DFT results

crystal  symmetry  method  result
K2CAsPO7  P21/m, no. 11  r2SCAN  3p-projected electron count per K site in the occupied bands 6.0; mean energy of the filled potassium 3p states measured from the valence band edge -11.61 eV; 2p-projected electron count per C site in the occupied bands 1.4; mean energy of the filled carbon 2p states measured from the valence band edge -5.86 eV; 4s-projected electron count per As site in the occupied bands 1.6; mean energy of the filled arsenic 4s states measured from the valence band edge -7.75 eV
Fe2BaNaF9  P21/c, no. 14  r2SCAN+U  5p-projected electron count per Ba site in the occupied bands 6.0; mean energy of the filled barium 5p states measured from the valence band edge -8.86 eV; 3d-projected electron count per Fe site in the occupied bands 5.5; mean energy of the filled iron 3d states measured from the valence band edge -4.93 eV; 2p-projected electron count per F site in the occupied bands 5.7; mean energy of the filled fluorine 2p states measured from the valence band edge -2.06 eV
TaPdPt3  C2/c  r2SCAN  5d-projected electron count per Ta site in the occupied bands 3.7; band center ε_5d − EF of occupied Ta states -3.46 eV; 4d-projected electron count per Pd site in the occupied bands 9.2; band center ε_4d − EF of occupied Pd states -3.32 eV; 5d-projected electron count per Pt site in the occupied bands 8.9; band center ε_5d − EF of occupied Pt states -3.60 eV
neptunium(III) fluoride  P63/mmc, no. 194  r2SCAN+U  6d-projected electron count per Np site in the occupied bands 0.9; mean energy of the filled neptunium 6d states measured from the valence band edge -6.61 eV; 5f-projected electron count per Np site in the occupied bands 4.2; mean energy of the filled neptunium 5f states measured from the valence band edge -0.20 eV; 2p-projected electron count per F site in the occupied bands 5.5; mean energy of the filled fluorine 2p states measured from the valence band edge -5.76 eV
CsBS3O11  P21/c, no. 14  r2SCAN  2p-projected electron count per O site in the occupied bands 4.8; mean energy of the filled oxygen 2p states measured from the valence band edge -2.83 eV
Ni2Rb2PoO6  C2/m, no. 12  r2SCAN+U  2p-projected electron count per O site in the occupied bands 5.1; mean energy of the filled oxygen 2p states measured from the valence band edge -2.39 eV
PtHg2Cs2Br8  C2/m, no. 12  r2SCAN+rVV10  4p-projected electron count per Br site in the occupied bands 5.5; mean energy of the filled bromine 4p states measured from the valence band edge -2.26 eV
Rh2Ca3As2  Pbcm, no. 57  r2SCAN  4d-projected electron count per Rh site in the occupied bands 8.7; band center ε_4d − EF of occupied Rh states -2.49 eV; 4s-projected electron count per As site in the occupied bands 1.7; band center ε_4s − EF of occupied As states -11.53 eV; 4p-projected electron count per As site in the occupied bands 4.3; band center ε_4p − EF of occupied As states -3.55 eV
V6YGe6  P6/mmm, no. 191  r2SCAN  4d-projected electron count per Y site in the occupied bands 2.4; band center ε_4d − EF of occupied Y states -2.52 eV; 3d-projected electron count per V site in the occupied bands 4.0; band center ε_3d − EF of occupied V states -1.59 eV; 4s-projected electron count per Ge site in the occupied bands 1.4; band center ε_4s − EF of occupied Ge states -8.70 eV
C15H16INO  P-1, no. 2  r2SCAN+rVV10  2p-projected electron count per N site in the occupied bands 2.6; mean energy of the filled nitrogen 2p states measured from the valence band edge -6.32 eV; 5p-projected electron count per I site in the occupied bands 5.7; mean energy of the filled iodine 5p states measured from the valence band edge -0.19 eV
BiGa2Mg5  I4/mcm, no. 140  r2SCAN  4s-projected electron count per Ga site in the occupied bands 1.6; band center ε_4s − EF of occupied Ga states -6.43 eV; 4p-projected electron count per Ga site in the occupied bands 3.5; band center ε_4p − EF of occupied Ga states -2.66 eV; 6s-projected electron count per Bi site in the occupied bands 1.9; band center ε_6s − EF of occupied Bi states -11.54 eV
NiCoTiSi  F-43m, no. 216  r2SCAN  3p-projected electron count per Si site in the occupied bands 3.3; band center ε_3p − EF of occupied Si states -4.78 eV
SnGaTi4N2  P-6m2, no. 187  r2SCAN  5s-projected electron count per Sn site in the occupied bands 1.4; band center ε_5s − EF of occupied Sn states -8.24 eV; 5p-projected electron count per Sn site in the occupied bands 2.8; band center ε_5p − EF of occupied Sn states -4.25 eV; 2p-projected electron count per N site in the occupied bands 4.1; band center ε_2p − EF of occupied N states -5.67 eV
GaCoSe3  Pnma, no. 62  r2SCAN  3d-projected electron count per Co site in the occupied bands 7.7; mean energy of the filled cobalt 3d states measured from the valence band edge -1.40 eV; 4s-projected electron count per Ga site in the occupied bands 1.1; mean energy of the filled gallium 4s states measured from the valence band edge -7.22 eV; 4p-projected electron count per Ga site in the occupied bands 1.7; 4p-projected electron count per Se site in the occupied bands 4.4
SnNbF6  C2/m  r2SCAN  2p-projected electron count per F site in the occupied bands 5.6; mean energy of the filled fluorine 2p states measured from the valence band edge -6.74 eV
AlIn5Y6  Cmmm, no. 65  r2SCAN  3p-projected electron count per Al site in the occupied bands 2.2; band center ε_3p − EF of occupied Al states -2.16 eV
BeTlCsBr4  P21/m, no. 11  r2SCAN+rVV10  5p-projected electron count per Cs site in the occupied bands 6.0; mean energy of the filled cesium 5p states measured from the valence band edge -6.97 eV; 6s-projected electron count per Tl site in the occupied bands 1.9; mean energy of the filled thallium 6s states measured from the valence band edge -3.19 eV; 6p-projected electron count per Tl site in the occupied bands 0.8; 4p-projected electron count per Br site in the occupied bands 5.4
scandium nickel borocarbide  I4/mmm, no. 139  r2SCAN  3d-projected electron count per Sc site in the occupied bands 1.7; band center ε_3d − EF of occupied Sc states -3.37 eV; 3d-projected electron count per Ni site in the occupied bands 8.8; band center ε_3d − EF of occupied Ni states -2.79 eV; 2p-projected electron count per B site in the occupied bands 2.7; band center ε_2p − EF of occupied B states -5.19 eV
Ca5RhAg4  P4/mmm  r2SCAN  4d-projected electron count per Rh site in the occupied bands 9.0; band center ε_4d − EF of occupied Rh states -1.70 eV; 4d-projected electron count per Ag site in the occupied bands 9.9; band center ε_4d − EF of occupied Ag states -5.09 eV
CuCaBaGe3  Fmmm, no. 69  r2SCAN  4p-projected electron count per Ge site in the occupied bands 3.4; band center ε_4p − EF of occupied Ge states -2.77 eV
Al2Cs2O3F2  C2/m, no. 12  r2SCAN  2p-projected electron count per F site in the occupied bands 5.7; mean energy of the filled fluorine 2p states measured from the valence band edge -3.69 eV
CsEuCl3  Pm-3m  r2SCAN+rVV10  5p-projected electron count per Cs site in the occupied bands 6.0; mean energy of the filled cesium 5p states measured from the valence band edge -10.76 eV; 5d-projected electron count per Eu site in the occupied bands 1.0; mean energy of the filled europium 5d states measured from the valence band edge -5.87 eV; 4f-projected electron count per Eu site in the occupied bands 7.0; mean energy of the filled europium 4f states measured from the valence band edge -0.14 eV
Zn5AuBa2  Cmcm, no. 63  r2SCAN  5p-projected electron count per Ba site in the occupied bands 6.0; band center ε_5p − EF of occupied Ba states -13.76 eV; 5d-projected electron count per Au site in the occupied bands 9.8; band center ε_5d − EF of occupied Au states -4.55 eV; 3d-projected electron count per Zn site in the occupied bands 10; band center ε_3d − EF of occupied Zn states -7.37 eV
C4H16N10O6Se  P-1, no. 2  r2SCAN+rVV10  2p-projected electron count per C site in the occupied bands 1.9; mean energy of the filled carbon 2p states measured from the valence band edge -7.27 eV; 1s-projected electron count per H site in the occupied bands 0.4; mean energy of the filled hydrogen 1s states measured from the valence band edge -8.48 eV; 2p-projected electron count per O site in the occupied bands 4.9; mean energy of the filled oxygen 2p states measured from the valence band edge -4.14 eV
C22H26O6S  Amm2, no. 38  r2SCAN+rVV10  3p-projected electron count per S site in the occupied bands 1.7; mean energy of the filled sulfur 3p states measured from the valence band edge -6.79 eV
CuMg2Sc  I4/mmm, no. 139  r2SCAN  3d-projected electron count per Sc site in the occupied bands 2.2; band center ε_3d − EF of occupied Sc states -1.40 eV; 3d-projected electron count per Cu site in the occupied bands 9.7; band center ε_3d − EF of occupied Cu states -3.26 eV
EuHfAs2O8  C2, no. 5  r2SCAN  5d-projected electron count per Eu site in the occupied bands 0.7; mean energy of the filled europium 5d states measured from the valence band edge -6.70 eV; 4f-projected electron count per Eu site in the occupied bands 7.0; mean energy of the filled europium 4f states measured from the valence band edge -0.07 eV; 5d-projected electron count per Hf site in the occupied bands 1.5; mean energy of the filled hafnium 5d states measured from the valence band edge -7.71 eV
Ga3Co2Zr  P6/mmm, no. 191  r2SCAN  4p-projected electron count per Ga site in the occupied bands 2.4; band center ε_4p − EF of occupied Ga states -4.19 eV
AuHgRb2I6  C2/m, no. 12  r2SCAN+rVV10  4p-projected electron count per Rb site in the occupied bands 6.0; mean energy of the filled rubidium 4p states measured from the valence band edge -11.04 eV; 5d-projected electron count per Hg site in the occupied bands 9.9; mean energy of the filled mercury 5d states measured from the valence band edge -7.37 eV; 5d-projected electron count per Au site in the occupied bands 9.5; mean energy of the filled gold 5d states measured from the valence band edge -4.04 eV
Cd2GeP4  Pnma  r2SCAN  4d-projected electron count per Cd site in the occupied bands 10; mean energy of the filled cadmium 4d states measured from the valence band edge -8.95 eV; 4s-projected electron count per Ge site in the occupied bands 1.3; mean energy of the filled germanium 4s states measured from the valence band edge -9.99 eV; 4p-projected electron count per Ge site in the occupied bands 2.4; 3p-projected electron count per P site in the occupied bands 3.9
PdCu3Br8  C2/m, no. 12  r2SCAN+U+rVV10  3d-projected electron count per Cu site in the occupied bands 9.5; mean energy of the filled copper 3d states measured from the valence band edge -3.87 eV; 4d-projected electron count per Pd site in the occupied bands 8.9; mean energy of the filled palladium 4d states measured from the valence band edge -1.90 eV; 4p-projected electron count per Br site in the occupied bands 5.4; mean energy of the filled bromine 4p states measured from the valence band edge -2.74 eV
Ba4S3  R-3m, no. 166  r2SCAN+rVV10  5p-projected electron count per Ba site in the occupied bands 6.0; band center ε_5p − EF of occupied Ba states -14.49 eV; 3p-projected electron count per S site in the occupied bands 5.5; band center ε_3p − EF of occupied S states -3.67 eV